DFT results

| Crystal | Symmetry | Functional | Wavenumber of the lowest-lying optical phonon at the Brillouin zone centre (negative if imaginary) [cm^-1] |
|---|---|---|---|
| TiNbAl4 intermetallic | Amm2 | MACE-MPA-0 (machine-learned potential) | 171.0 |
| Sr2TeO5 | C2/c | SevenNet-0 (machine-learned potential) | 54.05 |